compound  symmetry  theory  remark  alloy formation enthalpy from the Fm-3m parent compounds SnSe and CaSe [meV/atom]
Ca1 Se2 Sn1  P4/mmm, #123  r2SCAN  doubtful  -3.243